Calculated properties

SevenNet-0 (machine-learned potential) run on MnPtAl4 (I4/mmm) finished: lowest optical phonon at the zone centre (negative if imaginary) = -90.71 cm⁻¹
WC run on GaP finished: theoretical band gap = 1.45 eV; vs experimental value: band gap = 2.24 eV (300 K)